| crystal | symmetry | case | method | result |
|---|---|---|---|---|
| KF | Fm3̄m | +1.5% biaxial strain parallel to (001) | GGA-PBEsol | frequency of the lowest Γ-point optical mode (negative values denote imaginary frequencies) 159.2 cm⁻¹ |
| Pt₂Al₃ | P3̄m1 | +3% biaxial strain parallel to (0001) | vdW-DF-C09 | N(E) within ~0.2 eV of E_F 0.190 states/eV per atom; strain energy per atom 26.29 meV per atom; mean in-plane stress σ_∥ (positive = tensile) 8.315 GPa |
| HfNiGe | F4̄3m | - | GGA-PBE | B_0 145 GPa |
| ordered Ga₀.₅Al₀.₅P | P4̄m2 | -1% biaxial strain parallel to (001) | GGA-PBEsol | conduction-band effective mass 0.42 m_e |